Calculated properties

β-Ga2O3, K substituting for Ga, charge +1, spin 3/2, on the Ga site with 4 O at a mean 1.84 Å, about C1 symmetry by HSE06 (remark: a lower, rearranged state exists) -> total spin population on the Ga atoms -0.06 electrons, total spin population on the K atoms 0.05 electrons, total spin population on the O atoms 3.01 electrons
BN (F-43m), S migration by the vacancy mechanism, path: the lowest for long-range travel, on N's site, paired with a vacancy of N, charge +2 by r²SCAN (remark: the pair may not be bound; not checked against measurements) -> lowest principal value of the migration dipole tensor, P_saddle − ⟨P_ground⟩ with the ground state averaged over its orientations (positive when it dilates the lattice) -11.4 eV, ΔP_2 (ΔP_1 ≤ ΔP_2 ≤ ΔP_3), principal values of the saddle-point elastic dipole minus the orientation-averaged ground-state dipole, positive = expansive 1.3 eV, highest principal value of the activation elastic dipole tensor (saddle point minus orientation-averaged ground state, positive for expansion) 36.1 eV